Compound & Symmetry & System & Functional & Remark & Highest Γ-point phonon frequency [cm^-1] \\
\hline
Ga2Al2TeS3Se2 & P1 & - & MACE-MPA-0 (machine-learned potential) & without LO-TO splitting & 452 \\
ZrVC2 & P63/mmc & - & MACE-MPA-0 (machine-learned potential) & doubtful: it relaxed to a cell whose proportions differ from the given one's by over 8%; without LO-TO splitting & 563 \\
HfTiZnIn & P4mm & - & DFT (r2SCAN) & without LO-TO splitting & 225 \\
ScRhIn5 & P4/mmm & - & PET-OMAD-S (machine-learned potential) & without LO-TO splitting & 203 \\
MoAu5 & Cmmm & - & DFT (PBEsol) & not the ground state; without LO-TO splitting & 169 \\
YLuAgO2 & I4mm & - & hybrid DFT (HSE06) & without LO-TO splitting & 537 \\
MgCdHg3S5 & R3m & -4.5% biaxial strain in the (10-10) plane, other dimensions held & DFT (r2SCAN) & without LO-TO splitting & 403 \\
YTeF & P-6m2 & - & DFT (r2SCAN) & without LO-TO splitting & 265 \\
BeCdSi2As4 & I-4 & - & PET-OMAD-S (machine-learned potential) & without LO-TO splitting & 489 \\
Sr2CaNi3Si6 & C2/m & - & hybrid DFT (HSE06) & without LO-TO splitting & 361 \\
Ru3As2 & P-3m1 & with the lattice vectors of Ru3P2 & DFT (PBEsol) & without LO-TO splitting & 363 \\
ScZrRuPt & F-43m & +2% biaxial strain in the (001) plane, other dimensions held & DFT (r2SCAN) & without LO-TO splitting & 238 \\